{"compound": "GB diffusion of Be in the Σ5 (310)[001] symmetric tilt GB of fcc Rh", "method": "PBEsol", "remark": "the same calculation in r2SCAN missed its lab check", "ΔE_sub of Be relative to the most stable Be state there [eV]": 0.48, "energy difference between the substitutional Be–vacancy pair on Rh sites and the most stable state of Be there [eV]": 1.87, "relative energy of the Be interstitial or interstitialcy, referenced to the most stable Be state there [eV]": 0.00}